compound  space group  theory  bulk resistivity at room temperature [μΩ cm]
ε-ZrH2  -  r²SCAN  15.3
InTiNi2  Fm-3m, #225  GGA-PBEsol  62.6
InRh3  P6_3/mmc, #194  r²SCAN  18.9
TcTa  Pm-3m, #221  GGA-PBEsol  3.7